According to r²SCAN+rVV10, amorphous SiCaON (36.2 at.% Si, 4.5 at.% Ca, 24.3 at.% O and 35 at.% N) (remark: a learned potential made the glass) has a density of 2.855 g/cm³, a Young's modulus of 164 GPa, a mean coordination of the cations of 4.20, a mean bond length of 1.821 Å and a formation energy of -1.82 eV/atom. At the r²SCAN+rVV10 level, amorphous Te-Se-Ge-Si (21 at.% Se, 11 at.% Ge and 5 at.% Si, balance Te) (remark: a learned potential made the glass) shows a density of 5.075 g/cm³, a Young's modulus of 17.1 GPa, a mean coordination of 2.43, a mean bond length of 2.621 Å and a formation energy of -0.00728 eV/atom. At the r²SCAN+rVV10 level, amorphous hafnium lutetium lanthanum oxide (Lu/(Hf+Lu+La) = 0.28, La/(Hf+Lu+La) = 0.22) (remark: a learned potential made the glass) shows a density of 8.591 g/cm³, a Young's modulus of 123 GPa, a mean coordination of the cations of 6.39, a mean bond length of 2.232 Å and a formation energy of -3.76 eV/atom. At the DFT-r2SCAN level, Co-B-Ta glass (21 at.% B and 17 at.% Ta, balance Co) (remark: a learned potential made the glass) shows a density of 10.72 g/cm³, a mean coordination of 11.9, a mean bond length of 2.475 Å and a formation energy of -0.0591 eV/atom. At the r²SCAN+rVV10 level, amorphous lanthanum zirconium oxide (Zr/(La+Zr) = 0.42) (remark: a learned potential made the glass) shows a density of 5.915 g/cm³, a Young's modulus of 97.9 GPa, a mean coordination of the cations of 6.50, a mean bond length of 2.332 Å and a formation energy of -3.72 eV/atom. According to r²SCAN+rVV10, amorphous Ta40Hf28Al16Zr16 oxide (remark: a learned potential made the glass) has a density of 7.349 g/cm³, a Young's modulus of 126 GPa, a mean coordination of the cations of 5.87, a mean bond length of 2.023 Å and a formation energy of -3.33 eV/atom. At the DFT-r2SCAN level, Fe-B-Cr-Si glass (16 at.% B, 6 at.% Cr and 5 at.% Si, balance Fe) (remark: a learned potential made the glass) shows a density of 7.145 g/cm³, a mean coordination of 12.2, a mean bond length of 2.503 Å and a formation energy of 0.0431 eV/atom. According to r²SCAN+rVV10, amorphous aluminum silicon lanthanum oxide (Si/(Al+Si+La) = 0.31, La/(Al+Si+La) = 0.26) (remark: a learned potential made the glass) has a density of 3.890 g/cm³, a Young's modulus of 87.4 GPa, a mean coordination of the cations of 4.99, a mean bond length of 2.035 Å and a formation energy of -3.31 eV/atom.